Simulation summary

| crystal | system | theory | remark | result |
|---|---|---|---|---|
| F occupying the oxygen site in amorphous 2:3:1 In-Ga-Zn oxide | arithmetic mean of 7 sites, each with 1 In and 1 Ga adjacent to the defect anion, EF at the CB edge, μ set by ½F2 and ½O2 | HSE06 hybrid DFT | a learned potential made the glass; not checked against measurements; some of its traps are shallow in r2SCAN, and may ionise in a larger cell | defect formation energy, q = -1 0.77 eV |
| zinc-blende ZnSe | In substituting for Zn (In_Zn), most stable geometry for each charge state | r2SCAN meta-GGA | not checked against measurements | one third of the trace of the isotropic elastic dipole tensor, Tr(P)/3, in the +1 charge state with the Fermi energy at the valence-band edge (positive if the defect expands the lattice) 6.1 eV |